Crystal  Space group  System  Theory  Result
B₄Co₄La  No. 86  -  PBEsol  DOS within ~0.4 eV of E_F 0.546 states/eV per atom
CoPdZr₄  No. 124  (101)-oriented surface, 6.2 Å thick film  r²SCAN  vacuum work function 3.58 eV
Fe2Co5Ni2Pd3  C2/m  -  EAM (force field)  K_0 162 GPa
Ir₂Rh₇  No. 162  (112̄0)-oriented surface, 9.3 Å thick film  LDA  vacuum work function 5.02 eV